First-principles data

Q: What does r2SCAN give for Ir<sub>4</sub>LaCsGe<sub>2</sub>Si<sub>2</sub> (space group No. 99)?
A: The density ρ is 9.53 g/cc, the decomposition energy ΔE<sub>d</sub> (compound minus competing phases) is 164 meV atom⁻¹, the E<sub>coh</sub> per atom is 5.63 eV/atom and the density of states at the Fermi level is 0.43 per eV per atom.

Task: estimate the r2SCAN result for BeNdB<sub>2</sub>ON<sub>3</sub> (space group No. 159).
Answer: bulk modulus B 210 GPa

Q: What does r2SCAN give for BiCuK<sub>2</sub> (space group No. 63)?
A: The elastic shear modulus is 8 GPa and the Young's modulus (Y) is 21 GPa.

Task: estimate the r2SCAN result for VHf<sub>3</sub>C<sub>4</sub> (space group No. 12).
Answer: bulk modulus B 254 GPa